C7H11NO3S (space group Cc) | r²SCAN + spin-orbit coupling | valence-band spin splitting Δ_v: 0.00 meV | CB spin splitting: 0.00 meV
BaS2O7 (barium disulfate) (space group P-1) | r²SCAN + spin-orbit coupling | valence-band spin splitting Δ_v: 0.00 meV | linear spin-splitting coefficient for holes: 0.00 eV Å | CB spin splitting: 0.00 meV | CB spin-splitting coefficient α: 0.00 eV Å
Cs2CeF6 (space group P-3m1) | r²SCAN + spin-orbit coupling | valence-band spin splitting Δ_v: 0.00 meV | linear spin-splitting coefficient for holes: 0.00 eV Å | CB spin splitting: 0.00 meV | CB spin-splitting coefficient α: 0.00 eV Å
CsPCl6 (space group R-3m) | r²SCAN + spin-orbit coupling | valence-band spin splitting Δ_v: 0.00 meV | linear spin-splitting coefficient for holes: 0.00 eV Å | CB spin splitting: 0.00 meV | CB spin-splitting coefficient α: 0.00 eV Å
CsLaGeS4 (space group P21/m) | r²SCAN + spin-orbit coupling | valence-band spin splitting Δ_v: 0.00 meV | linear spin-splitting coefficient for holes: 0.00 eV Å | CB spin splitting: 0.00 meV | CB spin-splitting coefficient α: 0.00 eV Å
K2HfF6 (potassium hafnium fluoride) (space group C2/c) | r²SCAN + spin-orbit coupling | valence-band spin splitting Δ_v: 0.00 meV | linear spin-splitting coefficient for holes: 0.00 eV Å | CB spin splitting: 0.00 meV | CB spin-splitting coefficient α: 0.00 eV Å
cadmium tin bromide (CdSnBr4) (space group C2/m) | r²SCAN + spin-orbit coupling | valence-band spin splitting Δ_v: 0.00 meV | linear spin-splitting coefficient for holes: 0.00 eV Å | CB spin splitting: 0.00 meV | CB spin-splitting coefficient α: 0.00 eV Å
C9H12O8Zn (space group P-1) | r²SCAN + spin-orbit coupling | valence-band spin splitting Δ_v: 0.00 meV | linear spin-splitting coefficient for holes: 0.00 eV Å | CB spin splitting: 0.00 meV | CB spin-splitting coefficient α: 0.00 eV Å
cesium rubidium indium chloride (CsRbInCl3) (space group C2/m) | r²SCAN + spin-orbit coupling | valence-band spin splitting Δ_v: 0.00 meV | linear spin-splitting coefficient for holes: 0.00 eV Å | CB spin splitting: 0.00 meV | CB spin-splitting coefficient α: 0.00 eV Å
silver tin phosphide (Ag3SnP7) (space group P21/m) | r²SCAN + spin-orbit coupling | valence-band spin splitting Δ_v: 0.00 meV | linear spin-splitting coefficient for holes: 0.00 eV Å | CB spin splitting: 0.00 meV | CB spin-splitting coefficient α: 0.00 eV Å
CH3KN2O (space group Pbca) | r²SCAN + spin-orbit coupling | valence-band spin splitting Δ_v: 0.00 meV | linear spin-splitting coefficient for holes: 0.00 eV Å | CB spin splitting: 0.00 meV | CB spin-splitting coefficient α: 0.00 eV Å
C7H13N3 (space group P-1) | r²SCAN + spin-orbit coupling | valence-band spin splitting Δ_v: 0.00 meV | linear spin-splitting coefficient for holes: 0.00 eV Å | CB spin splitting: 0.00 meV | CB spin-splitting coefficient α: 0.00 eV Å
NaBa3BiO6 (space group R-3c) | r²SCAN + spin-orbit coupling | valence-band spin splitting Δ_v: 0.00 meV | linear spin-splitting coefficient for holes: 0.00 eV Å | CB spin splitting: 0.00 meV | CB spin-splitting coefficient α: 0.00 eV Å
La3Zn3Ge2SbO14 (space group P321) | r²SCAN + spin-orbit coupling | valence-band spin splitting Δ_v: 0.00 meV | CB spin splitting: 0.00 meV
K2Cd(CO3)2 (space group R-3m) | r²SCAN + spin-orbit coupling | valence-band spin splitting Δ_v: 0.00 meV | linear spin-splitting coefficient for holes: 0.00 eV Å | CB spin splitting: 0.00 meV | CB spin-splitting coefficient α: 0.00 eV Å
silver ruthenium fluoride (Ag3RuF7) (space group Cm) | r²SCAN + spin-orbit coupling | valence-band spin splitting Δ_v: 18 meV | linear spin-splitting coefficient for holes: 0.11 eV Å | CB spin splitting: 22 meV | CB spin-splitting coefficient α: 0.16 eV Å